DFT results

WVSeTe3 (space group P3m1, no. 156), biaxially strained by +2.4% in the (0001) plane, cell otherwise fixed by optB88-vdW => net magnetic moment 0.16 μB per atom
PbGa4Te7 (space group P-3m1, no. 164) by PBE+D3(BJ) => volume 26.9 Å³ per atom
LiEuPdSi2 (space group P4/nmm, no. 129) by PBE+U => net magnetic moment 0.00 μB per atom
SnGeBi4Te8, two-dimensional crystal by DFT (PBEsol) (remark: doubtful: it includes the strain energy of another functional's geometry) => formation energy -0.17 eV per atom
KAg2PS4 (space group I-42m, no. 121), +3% equibiaxial strain in (100) by DFT (PBEsol) => lowest optical phonon at the zone centre (negative if imaginary) 10.15 cm⁻¹, mean electronic relative permittivity 6.164, long-wavelength refractive index (mean over directions) 2.483
Cu2S (space group F-43m) by DFT (PBEsol) (remark: doubtful) => density of states within about 0.2 eV of the Fermi level 0.061 states/eV per atom
KLi3GeO4 (space group P-1, no. 2), -1.5% equibiaxial strain in (001) by PBE+D3 => calculated smallest direct gap 3.791 eV
YScN2 (space group R-3m, no. 166) by DFT (PBEsol) => formation energy -1.95 eV per atom
SbNbS4 (space group I-4, no. 82) by PBE+D3(BJ) => mean electron effective mass 0.99 electron masses
MnFePdNi5 (space group Amm2), -1.2% uniaxial strain along [010] by DFT (PBE) => lattice constant a 3.629 Å, lattice constant b 7.155 Å, lattice constant c 7.309 Å, density 8.937 g/cm³, mean distance to the nearest neighbour 2.496 Å, shortest distance from Fe to its first shell of neighbours 2.462 Å
RuRhNi (space group I4mm, no. 107) by DFT (PBEsol) (remark: doubtful) => lattice constant c 10.77 Å
Ge3Se2O4 (space group C2) by DFT (PBE) => volume 20.5 Å³ per atom